Simulation summary

Calculations on the band of the bend of SiH bonded to three Si (10 modes per cell) at the reacting site before the step Si-H* + Hf(MeCp)2Me(OMe) → Si-Hf(MeCp)2(OMe)* + CH4 on H-terminated Si(100)-(2×1) (one H per dimer atom) (cell area 1.2 nm²) with rev-vdW-DF2 yield a harmonic wavenumber (intensity-weighted mean) of 592 cm-1. Calculations on gaseous c-C4H3F5 (name: 1,1,2,2,3-pentafluorocyclobutane) with G0W0@ωB97X-D3(BJ)//ωB97X-D3(BJ) (remark: not checked against measurements) yield a binding energy of occupied level 14 (counted from the highest, with levels of like energy grouped) of 20.2 eV, a binding energy of occupied level 15 (counted from the highest, with levels of like energy grouped) of 20.4 eV, a binding energy of occupied level 16 (counted from the highest, with levels of like energy grouped) of 21.4 eV, a binding energy of occupied level 17 (counted from the highest, with levels of like energy grouped) of 23.4 eV, a binding energy of occupied level 18 (counted from the highest, with levels of like energy grouped) of 23.6 eV and a binding energy of occupied level 19 (counted from the highest, with levels of like energy grouped) of 28.3 eV. Calculations on 2H-WSe2 (P63/mmc) with Sb on 2.08% of the Se sites (6.7×10²⁰ cm⁻³) (bulk layered crystal, periodic array of neutral dopants, at the undoped r2SCAN+rVV10 lattice, no spin-orbit coupling) with TASK on r²SCAN+rVV10 geometries (remark: not checked against measurements) yield a Fermi level below the valence band edge (undoped host with as many holes in rigid bands) of 0.300 eV and a density of states at the Fermi level (undoped host with as many holes in rigid bands) of 5.4e+21 per eV per cm³. Calculations on I on S's site in stibnite Sb2S3 (space group Pnma) (on the 4c site with 3 Sb neighbours at a mean 2.63 Å) with r²SCAN+rVV10 with HSE06 band edges (remark: this method missed its lab check) yield a highest stable charge of 1 e and a lowest stable charge of -1 e. With transition-state theory on PBEsol with r²SCAN+rVV10's prefactor, we obtain for a single germanium atom on the (100) face of aluminum (remark: the same calculation in r2SCAN+rVV10 missed its lab check on barriers) a rate per path of hopping in the easiest direction (25 °C) of 0.13 s⁻¹, a rate per path of hopping in the easiest direction (100 °C) of 63 s⁻¹, a rate per path of hopping in the easiest direction (250 °C) of 72000 s⁻¹ and a rate per path of hopping in the easiest direction (400 °C) of 3.6e+06 s⁻¹. With DD-r²SCAN, we obtain for a pair made of Hf substituting for Al and a vacant N site in wurtzite aluminium nitride (space group P63mc) (total magnetization (μB): 2 for q = 0, 1 for q = -1) (remark: such values missed their lab check) a relaxation energy (charge 0, from the geometry of charge -1) of 0.72 eV, a Huang Rhys factor (charge 0, from the geometry of charge -1) of 12, an effective phonon energy (charge 0, along the 0/-1 configuration coordinate) of 52 meV, a relaxation energy (charge -1, from the geometry of charge 0) of 0.71 eV, a Huang Rhys factor (charge -1, from the geometry of charge 0) of 11 and an effective phonon energy (charge -1, along the 0/-1 configuration coordinate) of 53 meV. Calculations on polar orthorhombic (Pca21) Hf0.5Zr0.5O2 with Ba on 3.12% of the cation sites and compensating vacancies on 1.56% of the O sites ((111) film, +2% biaxial strain, one Zr16Hf15BaO63 SQS, lowest-barrier unconstrained switching path found, 32 f.u.) with r²SCAN+rVV10 (remark: the saddle is unconfirmed) yield a volume per cation site (at the transition state) of 34.34 Å³ and a calculated band gap (at the transition state) of 4.5 eV. With DFT-r2SCAN, we obtain for a pair made of F substituting for O and Ga substituting for Ge in rutile germanium(IV) oxide (space group P42/mnm) (in the q = 0 charge state) a Bader charge of O (one atom 1.9 Å from the defect's centre) of -1.29 e, a Bader charge of O (mean over 2 atoms 2.1 Å from the defect's centre) of -1.29 e, a Bader charge of O (one atom 2.3 Å from the defect's centre) of -1.30 e, a Bader charge of Ge (one atom 2.3 Å from the defect's centre) of 2.60 e, a Bader charge of Ge (one atom 2.8 Å from the defect's centre) of 2.59 e and a Bader charge of O (mean over 5 atoms 2.9 Å from the defect's centre) of -1.29 e. Calculations on Ti substituting for Sc in AlSc (space group Pm-3m) (chemical potentials bounded by the elemental phases or spontaneous vacancy formation, competing compounds not considered) with optB86b-vdW on r²SCAN geometries (remark: not checked against measurements) yield a solution energy (Sc-rich, Ti from bulk Ti) of 0.61 eV and a solution energy (Al-rich, Ti from bulk Ti) of -0.34 eV. With rev-vdW-DF2//r²SCAN+rVV10, we obtain for the reaction PH3(g) + CH3* → PH2* + CH4(g) (exchange with a surface group; the molecule's H atom bonds to the surface group's C atom, and the rest of the molecule stays on the surface) at a surface Al atom on otherwise clean AlSb(110) (a neighbouring Sb bears H, 1.61 nm² cell) (remark: not checked against measurements; the barrier may be largely the molecule's release from another site) an activation barrier (from the adsorbed state) of 1.21 eV, a transition-state energy (relative to the separated reactants) of 0.29 eV and a reverse barrier (from the adsorbed products) of 0.85 eV. Calculations on CH2CCH2 on Al-terminated NiAl(100) with rev-vdW-DF2 (remark: this method missed its lab check) yield an adsorption energy (negative if bound) of -2.82 eV and a formation energy (against CH4(g) and H2(g)) of 1.88 eV. Calculations on interstitial O at the (112)[1-10] symmetric tilt grain boundary in C11b MoSi2 (one solute atom per 0.82 nm²) with RPBE (remark: not checked against measurements) yield a Rice-Wang change in the work of separation per solute atom (negative if embrittling) (solute left where the cleavage finds it) of -1.89 eV. With one-shot HSE06 on r²SCAN+rVV10 orbitals and geometries, we obtain for an isolated slab with 8 metal-atom layers built from bulk P21/c Hf0.5Zr0.5O2 in the (011) orientation (3 HCl adsorbed on each side of the slab per 38 Å² cell, alternating Hf and Zr cation planes) (remark: this method missed its lab check; some molecules are loosely bound and turn easily; sensitive to the arrangement of H; the k-mesh can miss a band edge) an ionisation energy (from the bulk band edge, face with the higher vacuum level) of 9.50 eV and an ionisation energy (from the bulk band edge, face with the lower vacuum level) of 8.72 eV. Calculations on a Zn atom (bonded to 4 O; 3.76 Å from the defect) at an O vacancy holding one H (charge -1; as H on metal; the missing O was bonded to 1 In, 1 Ga and 1 Zn; nearest metals Ga at 1.5 Å, In at 1.8 Å, Zn at 2.3 Å, In at 3.4 Å and Ga at 3.6 Å) in amorphous In-Ga-Zn-O (In:Ga:Zn = 1:4:1) with LAK on r²SCAN geometries (remark: such values missed their lab check; a learned potential made the glass; metals trap two of the electrons, and in HSE06 such forms are almost never as stable as charge +1; the sign means little, as η is near 1) yield a quadrupole coupling C_Q of ⁶⁷Zn of 21.8 MHz. With DFT-HSE06, we obtain for a pair made of Mg substituting for Si and vanadium substituting for Si in 4H-carborundum (4H polytype, charge 0, spin 1/2, on the hexagonal site of Si and the quasi-cubic site of Si, about C1 symmetry, nucleus: C with 3 Si at 1.85 to 1.86 Å and 1 Mg at 2.16 Å, with the most spin) a principal ¹³C hyperfine value (smallest in size) of -3.33 MHz, a principal ¹³C hyperfine value (middle in size) of -3.53 MHz, a principal ¹³C hyperfine value (largest in size) of 131 MHz and a core-polarization part of the isotropic ¹³C hyperfine coupling of -51.9 MHz. With optB88-vdW//rev-vdW-DF2, we obtain for the reaction HfH(Cp)* → Hf(Cp)* + H* on Hf/N-terminated HfN(100) (remark: this method puts whole depositions too far uphill) a reaction energy (each species adsorbed separately) of 0.80 eV. With ωB97M-V/C-PCM//B3LYP-D4, we obtain for the aqueous cleavage of the Si-O bond of Si(OH)3-OAl(OH)3⁻ (a cluster model of a silicate of Al) by F⁻ (with 3 extra explicit water molecules and 1 M etchant, via an associative route) (remark: this method missed its lab check; continuum solvation is poor at so high a charge; includes the metal's uptake of water; the metal may hold too few waters; forms with a further bridge, which can be much lower, were left out) a Gibbs energy of the first intermediate relative to the separated reactants (adduct, 25 °C) of 55.9 kJ/mol, a Gibbs energy of the second transition state relative to the separated reactants (H transfer, 25 °C) of 86.3 kJ/mol, a Gibbs energy of the second intermediate relative to the separated reactants (adduct, 25 °C) of 64.8 kJ/mol and a Gibbs energy of the third transition state relative to the separated reactants (Si-O breaks, 25 °C) of 89.3 kJ/mol. Calculations on Au_2 on TiN(111):F, with F in all sites of the next N layer (lowest-energy structure found, unreacted with the surface) with r²SCAN+rVV10 (remark: this method missed its lab check; the intact adatom is only metastable; an idealized termination) yield a binding energy per atom against isolated adatoms (positive if bound) of 0.97 eV and an energy to detach one atom as an isolated adatom of 1.95 eV. With HSE06 on r²SCAN geometries, we obtain for an H atom (neighbours Ga at 1.66 Å (which has 2 O), In at 2.06 Å (4 O); nearest O at 2.54 and 2.75 Å) at an O vacancy holding one H (charge 0; as H on metal; the missing O was bonded to 1 In, 1 Ga and 1 Zn; nearest metals Ga at 1.3 Å, Zn at 2.2 Å, In at 2.3 Å, In at 3.1 Å and Ga at 3.5 Å) in amorphous InGaZnO4 (cooled at 270 K/ps) (remark: a learned potential made the glass; it may ionize in a larger cell; this form is never the stable one in HSE06) a net s spin on the atom (in its PAW sphere) of 0.053 electrons. With DD-PBE0 on HSE06 geometries, we obtain for a pair made of Ge substituting for Zr and Ti substituting for Zr in monoclinic zirconium(IV) oxide (+1 charge state, S = 1/2, symmetry close to C1) (remark: a lower, rearranged state exists) a net spin on all the Ge atoms of -0.01 electrons, a net spin on all the O atoms of 1.05 electrons, a net spin on all the Ti atoms of -0.03 electrons and a net spin on all the Zr atoms of -0.01 electrons. Calculations on a Ga atom (bonded to 4 O; 3.00 Å from the defect) at an O vacancy holding one H (charge -1; as H on metal; the missing O was bonded to 3 Ga; nearest metals Ga at 1.7 Å, Ga at 1.9 Å, Ga at 2.1 Å, Ga at 3.1 Å and Ga at 3.3 Å) in a-Ga2O3 with DFT-r2SCAN (remark: such values missed their lab check; a learned potential made the glass; metals trap two of the electrons; includes a lasting rearrangement of the glass) yield a quadrupole coupling C_Q of ⁷¹Ga of 20.4 MHz and a field-gradient asymmetry η of 0.25. With DFT-HSE06, we obtain for a pair made of Ca substituting for Hf and Ta substituting for Hf in monoclinic hafnium(IV) oxide (charge -2, spin 1/2, about C1 symmetry, nucleus: O with 1 Ta at 2.04 Å and 2 Hf at 2.06 to 2.12 Å, 2.04 Å from the atom with the most spin) a principal ¹⁷O hyperfine value (smallest in size) of -3.25 MHz, a principal ¹⁷O hyperfine value (middle in size) of 6.11 MHz, a principal ¹⁷O hyperfine value (largest in size) of 7.86 MHz and a core-polarization part of the isotropic ¹⁷O hyperfine coupling of 0.96 MHz. With DFT-r2SCAN, we obtain for B on Ga's site next to interstitial Ga in wurtzite GaN (space group P63mc) (charge 0, Cs symmetry, local vibrational mode: the 4th highest of 4, in a phonon gap) a share of the mode's kinetic energy (on the defect's B) of 0.69, a share of the mode's kinetic energy (on a Ga 2.01 Å from the defect's B) of 0.07, a share of the mode's kinetic energy (on a Ga 1.99 Å from the defect's B) of 0.05 and an angle of the motion from the c axis (for the defect's B) of 89 degrees. With harmonic transition-state theory on RPBE//rev-vdW-DF2, we obtain for the reaction Si2Cl6* → 2 SiCl3* on Si-terminated CoSi2(111) precovered with 3.4 (Cp) per nm² (1.49 nm² cell) (remark: the layer rearranges into a higher form than its reference, and a lower one may exist; the search may have missed a lower arrangement of the layer; the barrier may be too low, as DFT didn't follow the whole path; DFT didn't follow the whole path; may be too fast, as any rise to the separated fragments isn't counted; the reactant is unbound in this method, so this means little) a log10 of the forward rate constant in s⁻¹ (200 °C) of -39.1, a log10 of the forward rate constant in s⁻¹ (300 °C) of -30.2 and a log10 of the forward rate constant in s⁻¹ (400 °C) of -23.9.